Computed values

With GGA-PBEsol, we obtain for beta′-MgAg a lattice constant a of 3.280 Å, a density of 6.218 g/cm³, a mean distance to the nearest neighbour of 2.841 Å, a shortest distance from Mg to its first shell of neighbours of 2.841 Å and a longest distance from Mg to its first shell of neighbours of 2.841 Å. Measurements on it find a = 3.32 Å (B2) and a density of 6.07 g/cm³ (beta', single crystal, 200 K).
Calculations on monoclinic Na2H8AsPO10 (Pm, #6) (at a pressure of 9 GPa) with HSE06@PBE yield a calculated band gap of 6.84 eV.
With HSE06@PBE, we obtain for trigonal Ga2AlP3 (P3m1, #156) (under uniaxial strain of +1.2% in the [1-100] direction) a calculated smallest direct gap of 2.706 eV.
Calculations on orthorhombic ZrTiSi4 (F222, #22) with GGA-PBEsol yield a longest distance from Ti to its first shell of neighbours of 2.882 Å.
Calculations on trigonal GaAl2NAs2 (P3m1, #156) with WC yield an energy of formation of -0.38 eV per atom.
Calculations on In4Se3S (P3m1) (P3m1 order with 0% unlike pairs) with PBE+D3(BJ) yield an energy of formation of -0.51 eV per atom.
Calculations on tetragonal Na4MgAu (I422, #97) with MACE-MPA-0 (machine-learned potential) yield a shear modulus (Hill average) of 7.06 GPa, a Young's modulus (Hill average) of 18.46 GPa, an elastic constant C11 of 19.89 GPa, an elastic constant C12 of 13.96 GPa, an elastic constant C13 of 10.10 GPa and an elastic constant C33 of 39.10 GPa.
Calculations on MgScAlO4 (R3m) (at 8 GPa) with GGA-PBEsol yield a change in volume of -4.112 %.
With GLLB-SC, we obtain for orthorhombic InAl3P2As2 (Pmm2, #25) (under uniaxial strain of -0.8% in the [100] direction) a mean electron mass of 0.32 electron masses.
Calculations on chalcopyrite MgSiN2 (I-42d, #122) with GGA-PBEsol yield a volume of 10.7 Å³ per atom.
With GGA-PBE, we obtain for tetragonal Yb2SO (P4/mmm, #123) ((001) in-plane biaxial strain of -2%) (remark: doubtful) a volume of 17.5 Å³ per atom.
Calculations on AlB3N3P (Imm2) with GW (G₀W₀@PBE) yield a calculated smallest direct gap of 3.147 eV.